DFT results

CdTlAsSe (R3m) by GGA-PBEsol → polycrystalline shear modulus in the Voigt-Reuss-Hill approximation 17.47 GPa, Young's modulus (Voigt–Reuss–Hill average) 46.75 GPa, stiffness matrix element C11 77.68 GPa, stiffness matrix element C12 37.80 GPa, stiffness matrix element C13 30.42 GPa, stiffness matrix element C33 80.86 GPa
ordered Sn₀.₄Ge₀.₆ (R3m) by PET-OMAD-S (machine-learned potential) → polycrystalline shear modulus in the Voigt-Reuss-Hill approximation 25.34 GPa, Young's modulus (Voigt–Reuss–Hill average) 65.33 GPa, stiffness matrix element C11 89.58 GPa, stiffness matrix element C12 34.06 GPa, stiffness matrix element C13 30.31 GPa, stiffness matrix element C33 95.86 GPa
Ti6PtPd (Pm-3) by EAM (force field) → polycrystalline shear modulus in the Voigt-Reuss-Hill approximation 26.31 GPa, Young's modulus (Voigt–Reuss–Hill average) 73.86 GPa, stiffness matrix element C11 235.3 GPa, stiffness matrix element C12 73.94 GPa, stiffness matrix element C44 9.48 GPa, Voigt-Reuss-Hill Poisson ratio ν_VRH 0.404
CsCuClBr (Cmcm) by MACE-MPA-0 (machine-learned potential) → polycrystalline shear modulus in the Voigt-Reuss-Hill approximation 8.16 GPa, Young's modulus (Voigt–Reuss–Hill average) 21.22 GPa, Voigt-Reuss-Hill Poisson ratio ν_VRH 0.300, longitudinal wave velocity of the polycrystalline aggregate 2.667 km s⁻¹, shear sound speed (polycrystalline) 1.425 km s⁻¹, θ_D from the mean sound velocity 149.0 K
SrMg₃La₂ (P4/mmm) by MACE-MPA-0 (machine-learned potential) → polycrystalline shear modulus in the Voigt-Reuss-Hill approximation 18.74 GPa, Young's modulus (Voigt–Reuss–Hill average) 47.06 GPa, stiffness matrix element C11 47.02 GPa, stiffness matrix element C12 25.65 GPa, stiffness matrix element C13 25.12 GPa, stiffness matrix element C33 43.23 GPa
MgZnPb₂As₄ (I-4) by PET-OMat-S (machine-learned potential) → polycrystalline shear modulus in the Voigt-Reuss-Hill approximation 19.40 GPa, Young's modulus (Voigt–Reuss–Hill average) 50.66 GPa, stiffness matrix element C11 57.31 GPa, stiffness matrix element C12 35.51 GPa, stiffness matrix element C13 35.53 GPa, stiffness matrix element C33 64.08 GPa
ZnAlBiTe (R3m) by GGA-PBEsol → polycrystalline shear modulus in the Voigt-Reuss-Hill approximation 23.24 GPa, Young's modulus (Voigt–Reuss–Hill average) 59.57 GPa, stiffness matrix element C11 80.58 GPa, stiffness matrix element C12 29.87 GPa, stiffness matrix element C13 25.07 GPa
Cu₂Ga₂STe₃ (C2) by PET-MAD-S 1.6 (machine-learned potential) → polycrystalline shear modulus in the Voigt-Reuss-Hill approximation 26.77 GPa, Young's modulus (Voigt–Reuss–Hill average) 69.51 GPa, largest normal-mode wavenumber at the simulation cell's Brillouin-zone center 290.5 1/cm, Voigt-Reuss-Hill Poisson ratio ν_VRH 0.298, longitudinal wave velocity of the polycrystalline aggregate 4.052 km s⁻¹, shear sound speed (polycrystalline) 2.174 km s⁻¹
In₅Ga₂Sb₇ (R3m) by PET-OMAD-S (machine-learned potential) → polycrystalline shear modulus in the Voigt-Reuss-Hill approximation 21.33 GPa, Young's modulus (Voigt–Reuss–Hill average) 54.78 GPa, stiffness matrix element C11 73.61 GPa, stiffness matrix element C12 25.93 GPa, stiffness matrix element C13 25.38 GPa, stiffness matrix element C33 80.45 GPa
Ga2Sb2SeSTe4 (P2/m) by rVV10 → polycrystalline shear modulus in the Voigt-Reuss-Hill approximation 13.85 GPa, Young's modulus (Voigt–Reuss–Hill average) 36.67 GPa, Voigt-Reuss-Hill Poisson ratio ν_VRH 0.324
La₂Ti₄Pd₃Rh (Amm2) by PET-MAD-S 1.6 (machine-learned potential) (remark: doubtful: it relaxed to a cell whose proportions differ from the given one's by over 8%) → polycrystalline shear modulus in the Voigt-Reuss-Hill approximation 18.21 GPa, Young's modulus (Voigt–Reuss–Hill average) 51.30 GPa, largest normal-mode wavenumber at the simulation cell's Brillouin-zone center 285.7 1/cm, Voigt-Reuss-Hill Poisson ratio ν_VRH 0.408, longitudinal wave velocity of the polycrystalline aggregate 4.052 km s⁻¹, shear sound speed (polycrystalline) 1.595 km s⁻¹
LiGa2Ge (P4/mmm) by PET-OMat-S (machine-learned potential) → polycrystalline shear modulus in the Voigt-Reuss-Hill approximation 22.06 GPa, Young's modulus (Voigt–Reuss–Hill average) 59.48 GPa, stiffness matrix element C11 89.00 GPa, stiffness matrix element C12 46.87 GPa, stiffness matrix element C13 57.24 GPa, stiffness matrix element C33 87.05 GPa
Ba₂Sn₃PbO₆ (P1) by MACE-MPA-0 (machine-learned potential) → polycrystalline shear modulus in the Voigt-Reuss-Hill approximation 14.31 GPa, Young's modulus (Voigt–Reuss–Hill average) 36.70 GPa, largest normal-mode wavenumber at the simulation cell's Brillouin-zone center 525.8 1/cm, enthalpy of mixing ΔH_mix from the C2/c end members BaSn₂O₃ and BaPb₂O₃ -8.753 meV per atom, Voigt-Reuss-Hill Poisson ratio ν_VRH 0.282, longitudinal wave velocity of the polycrystalline aggregate 2.867 km s⁻¹
Ga₄P₂AsSb (Pmm2) by GFN1-xTB (tight binding) → polycrystalline shear modulus in the Voigt-Reuss-Hill approximation 31.53 GPa, Young's modulus (Voigt–Reuss–Hill average) 81.02 GPa, Voigt-Reuss-Hill Poisson ratio ν_VRH 0.285, Vickers hardness predicted by an empirical model 4.761 GPa, longitudinal wave velocity of the polycrystalline aggregate 4.778 km s⁻¹, shear sound speed (polycrystalline) 2.620 km s⁻¹
As₂Te₂Se (Immm) by MACE-MPA-0 (machine-learned potential) → polycrystalline shear modulus in the Voigt-Reuss-Hill approximation 18.77 GPa, Young's modulus (Voigt–Reuss–Hill average) 48.44 GPa, Voigt-Reuss-Hill Poisson ratio ν_VRH 0.291, longitudinal wave velocity of the polycrystalline aggregate 3.271 km s⁻¹, shear sound speed (polycrystalline) 1.777 km s⁻¹, θ_D from the mean sound velocity 196.6 K
ordered Bi₂Te₁.₅S₁.₅ (Pmn2₁) by rVV10 → polycrystalline shear modulus in the Voigt-Reuss-Hill approximation 7.27 GPa, Young's modulus (Voigt–Reuss–Hill average) 19.72 GPa, largest normal-mode wavenumber at the simulation cell's Brillouin-zone center 250.9 1/cm, enthalpy of mixing ΔH_mix from the Pnma end members Bi₂S₃ and Bi₂Te₃ 53.33 meV per atom, Voigt-Reuss-Hill Poisson ratio ν_VRH 0.356, longitudinal wave velocity of the polycrystalline aggregate 2.202 km s⁻¹
Sr₂Ag₃In (Cm) by PET-MAD-S 1.6 (machine-learned potential) → polycrystalline shear modulus in the Voigt-Reuss-Hill approximation 16.99 GPa, Young's modulus (Voigt–Reuss–Hill average) 44.70 GPa, Voigt-Reuss-Hill Poisson ratio ν_VRH 0.316, longitudinal wave velocity of the polycrystalline aggregate 3.144 km s⁻¹, shear sound speed (polycrystalline) 1.631 km s⁻¹, θ_D from the mean sound velocity 182.1 K
Hf₃TiIn (Imm2) by MACE-MPA-0 (machine-learned potential) → polycrystalline shear modulus in the Voigt-Reuss-Hill approximation 39.77 GPa, Young's modulus (Voigt–Reuss–Hill average) 105.9 GPa, Voigt-Reuss-Hill Poisson ratio ν_VRH 0.331, longitudinal wave velocity of the polycrystalline aggregate 3.800 km s⁻¹, shear sound speed (polycrystalline) 1.909 km s⁻¹, θ_D from the mean sound velocity 230.1 K
In3Ga3AlSb7 (R3m) by PET-MAD-S 1.6 (machine-learned potential) → polycrystalline shear modulus in the Voigt-Reuss-Hill approximation 23.73 GPa, Young's modulus (Voigt–Reuss–Hill average) 60.53 GPa, stiffness matrix element C11 79.89 GPa, stiffness matrix element C12 28.55 GPa, stiffness matrix element C13 24.63 GPa, stiffness matrix element C33 89.52 GPa
CsIrTe₂ (P-3m1) by SevenNet-l3i5 (machine-learned potential) → polycrystalline shear modulus in the Voigt-Reuss-Hill approximation 18.17 GPa, Young's modulus (Voigt–Reuss–Hill average) 47.47 GPa, stiffness matrix element C11 71.09 GPa, stiffness matrix element C12 27.82 GPa, stiffness matrix element C13 25.31 GPa, stiffness matrix element C33 68.24 GPa
MgInGa₄O₈ (F-43m) by MACE-MPA-0 (machine-learned potential) → polycrystalline shear modulus in the Voigt-Reuss-Hill approximation 60.37 GPa, Young's modulus (Voigt–Reuss–Hill average) 158.4 GPa, stiffness matrix element C11 186.3 GPa, stiffness matrix element C12 117.9 GPa, stiffness matrix element C44 88.24 GPa, largest normal-mode wavenumber at the simulation cell's Brillouin-zone center 605.0 1/cm
NbRuMo (P3m1) by SevenNet-l3i5 (machine-learned potential) → polycrystalline shear modulus in the Voigt-Reuss-Hill approximation 43.22 GPa, Young's modulus (Voigt–Reuss–Hill average) 120.8 GPa, stiffness matrix element C11 313.2 GPa, stiffness matrix element C12 193.0 GPa, stiffness matrix element C13 125.2 GPa, stiffness matrix element C33 275.8 GPa
PdPt5Ag2 (P2/m) by PET-OMAD-S (machine-learned potential) → polycrystalline shear modulus in the Voigt-Reuss-Hill approximation 57.30 GPa, Young's modulus (Voigt–Reuss–Hill average) 157.7 GPa, largest normal-mode wavenumber at the simulation cell's Brillouin-zone center 219.8 1/cm, enthalpy of mixing ΔH_mix from the R-3m end members Pt₃Ag and Pd₃Ag -17.76 meV per atom, Voigt-Reuss-Hill Poisson ratio ν_VRH 0.376, longitudinal wave velocity of the polycrystalline aggregate 4.043 km s⁻¹
CaY₃Au₄Li₄ (Cm) by PET-MAD-S 1.6 (machine-learned potential) → polycrystalline shear modulus in the Voigt-Reuss-Hill approximation 14.41 GPa, Young's modulus (Voigt–Reuss–Hill average) 39.73 GPa, largest normal-mode wavenumber at the simulation cell's Brillouin-zone center 396.5 1/cm, enthalpy of mixing ΔH_mix from the Imm2 end members CaAuLi and YAuLi -1.385 meV per atom, Voigt-Reuss-Hill Poisson ratio ν_VRH 0.379, longitudinal wave velocity of the polycrystalline aggregate 3.148 km s⁻¹
TaNb₂Se₆H₃ (Cm) by SevenNet-0+D3(BJ) (machine-learned potential) → polycrystalline shear modulus in the Voigt-Reuss-Hill approximation 18.26 GPa, Young's modulus (Voigt–Reuss–Hill average) 50.60 GPa, largest normal-mode wavenumber at the simulation cell's Brillouin-zone center 1229 1/cm, enthalpy of mixing ΔH_mix from the R3m end members TaSe₂H and NbSe₂H -4.865 meV per atom, Voigt-Reuss-Hill Poisson ratio ν_VRH 0.386
VInO₂ (R-3m) by MACE-MPA-0 (machine-learned potential) → polycrystalline shear modulus in the Voigt-Reuss-Hill approximation 53.72 GPa, Young's modulus (Voigt–Reuss–Hill average) 140.6 GPa, stiffness matrix element C11 188.9 GPa, stiffness matrix element C12 100.9 GPa, stiffness matrix element C13 47.47 GPa, stiffness matrix element C33 348.3 GPa
YPdP (P6₃/mmc) by WC → polycrystalline shear modulus in the Voigt-Reuss-Hill approximation 50.60 GPa, Young's modulus (Voigt–Reuss–Hill average) 133.8 GPa, stiffness matrix element C11 235.2 GPa, stiffness matrix element C12 128.9 GPa, stiffness matrix element C13 78.26 GPa, stiffness matrix element C33 145.5 GPa
SrCdO₂ (R-3m) by GGA-PBEsol → polycrystalline shear modulus in the Voigt-Reuss-Hill approximation 41.34 GPa, Young's modulus (Voigt–Reuss–Hill average) 110.7 GPa, stiffness matrix element C11 180.6 GPa, stiffness matrix element C12 96.18 GPa, stiffness matrix element C13 77.73 GPa
Sr₂Cu₂In (Immm) by PET-OMat-S (machine-learned potential) → polycrystalline shear modulus in the Voigt-Reuss-Hill approximation 17.24 GPa, Young's modulus (Voigt–Reuss–Hill average) 44.46 GPa, Voigt-Reuss-Hill Poisson ratio ν_VRH 0.290, longitudinal wave velocity of the polycrystalline aggregate 3.306 km s⁻¹, shear sound speed (polycrystalline) 1.799 km s⁻¹, θ_D from the mean sound velocity 201.7 K
MgCuSi (P4/nmm) by PET-OMAD-S (machine-learned potential) → polycrystalline shear modulus in the Voigt-Reuss-Hill approximation 39.23 GPa, Young's modulus (Voigt–Reuss–Hill average) 101.2 GPa, stiffness matrix element C11 130.8 GPa, stiffness matrix element C12 44.61 GPa, stiffness matrix element C13 57.91 GPa, stiffness matrix element C33 143.9 GPa
TiNiAl₂ (Cmcm) by PET-OMAD-S (machine-learned potential) → polycrystalline shear modulus in the Voigt-Reuss-Hill approximation 63.73 GPa, Young's modulus (Voigt–Reuss–Hill average) 164.0 GPa, Voigt-Reuss-Hill Poisson ratio ν_VRH 0.287, longitudinal wave velocity of the polycrystalline aggregate 6.747 km s⁻¹, shear sound speed (polycrystalline) 3.690 km s⁻¹, θ_D from the mean sound velocity 505.4 K
Ti₂V₃Pd (R-3m) by MACE-MPA-0 (machine-learned potential) → polycrystalline shear modulus in the Voigt-Reuss-Hill approximation 48.01 GPa, Young's modulus (Voigt–Reuss–Hill average) 131.4 GPa, stiffness matrix element C11 218.0 GPa, stiffness matrix element C12 143.0 GPa, stiffness matrix element C13 128.2 GPa, stiffness matrix element C33 275.1 GPa